Calculated properties

| formula | symmetry | functional | result |
|---|---|---|---|
| La4PdCu | P4/mcc | r2SCAN | bulk modulus 43 GPa |
| CrCo2Zn | P4/mmm | r2SCAN | colour CIELAB (L*) 82; colour CIELAB (a*) 0.00; colour CIELAB (b*) 0.00; colour CIELAB (C*) 0.00 |
| Rb4Dy3NpS8 | R-3m | r²SCAN+rVV10 | volume 27 Å³/atom |
| Cu3TaSe2S2 | Cmm2 | r2SCAN | band centre from the valence band top (filled shells, S 3p) -3.79 eV |
| Mg2IrSn | P63/mmc | r2SCAN | calculated band gap 0.0 eV |
| Ca2Au4Al3Sn | P-4m2 | r2SCAN | absorption of a small sphere in water (400 to 700 nm) 23 μm²/μm³; absorption of a small sphere in water (700 to 1350 nm) 4.6 μm²/μm³ |
| Ag2Pd(SO4)2 | P-1 | r2SCAN | field gradient Vzz (Ag) 4.01 ×10²¹ V/m²; field gradient's asymmetry (Ag) 0.71; field gradient Vzz (S) -2.80 ×10²¹ V/m²; field gradient's asymmetry (S) 0.72; quadrupole coupling size (S) 4.70 MHz; highest NQR line (S) 2.55 MHz |
| KBe2P3O10 | C2/c | r2SCAN | volume 13 Å³/atom |
| VCr5Mn6 | Cmmm | r2SCAN | states at the Fermi level 0.52 per eV per atom |
| Zr4Nb2Ge3C3 | C2/c | r2SCAN | volume 16 Å³/atom |
| Ba2AlO3F | P4/nmm | r2SCAN | volume 15 Å³/atom |
| FeTeSe | P2/m | r2SCAN | magnetisation 0.019 T; spin polarisation at Fermi level -2 % |
| CaEu2SbO6 | P21/c | r2SCAN | sizes of spin moments (with spin-orbit coupling, Eu) 6.31 μB |
| TaNb14Al | P4/mmm | r2SCAN | bulk modulus 172 GPa |
| AgCuTiSe3 | P21/m | r²SCAN with spin–orbit coupling | valence spin splitting 0.00 meV; valence spin splitting coefficient α 0.00 eV Å; conduction spin splitting 0.00 meV; conduction spin splitting coefficient α 0.00 eV Å |
| BiRuTe | P21/c | r2SCAN | electrons per atom (filled shells, Te 5s) 1.7; band centre from the valence band top (filled shells, Te 5s) -11.93 eV; electrons per atom (filled shells, Te 5p) 4.0; band centre from the valence band top (filled shells, Te 5p) -3.83 eV |
| Ti6PdSe2 | P-62m | r2SCAN | states at the Fermi level per eV per atom of its element (Ti 3d) 0.62; states at the Fermi level per eV per atom of its element (Pd 4d) 0.16; states at the Fermi level per eV per atom of its element (Se 4p) 0.042 |
| InGa2 | Imma | r2SCAN | field gradient Vzz (In) 2.43 ×10²¹ V/m²; field gradient's asymmetry (In) 0.64; quadrupole coupling size (In) 45.4 MHz; highest NQR line (In) 7.31 MHz; field gradient Vzz (Ga) 4.47 ×10²¹ V/m²; field gradient's asymmetry (Ga) 0.75 |
| NaBaPO4 | P3m1 | r²SCAN shifted to the HSE06 gap | refractive index at long wavelengths 1.66; electronic permittivity 2.76; refractive index at 589 nm 1.67; birefringence at long wavelengths 0.021; birefringence at 589 nm 0.022; Abbe number 67 |
| Y2InSn | P21/m | r2SCAN | electrons per atom (filled shells, Y 4d) 2.0; band centre from the Fermi level (filled shells, Y 4d) -1.65 eV; electrons per atom (filled shells, In 5s) 1.2; band centre from the Fermi level (filled shells, In 5s) -5.64 eV; electrons per atom (filled shells, In 5p) 2.4; band centre from the Fermi level (filled shells, In 5p) -2.01 eV |
| Ru5GaAl4 | P4/mmm | r2SCAN | resistivity times mean free path along worst axis 6.99 ×10⁻¹⁶ Ω m² |
| Na3Li3CdI8 | R-3m | r²SCAN+rVV10 | mean Bader basin volume (Na) 9.9 Å³; mean Bader basin volume (Li) 4.3 Å³; mean Bader basin volume (Cd) 18.8 Å³; mean Bader basin volume (I) 50.6 Å³ |
| La2W2Si2C | C2/m | r2SCAN | colour CIELAB (L*) 74; colour CIELAB (a*) 0.00; colour CIELAB (b*) 0.00; colour CIELAB (C*) 1 |
| Sr2Pb2CuFeO6 | Pmc21 | r²SCAN+U | field gradient Vzz (Cu) -10.9 ×10²¹ V/m²; field gradient's asymmetry (Cu) 0.15; quadrupole coupling size (Cu) 57.9 MHz; highest NQR line (Cu) 29.1 MHz; field gradient Vzz (Fe) 10.7 ×10²¹ V/m²; field gradient's asymmetry (Fe) 0.06 |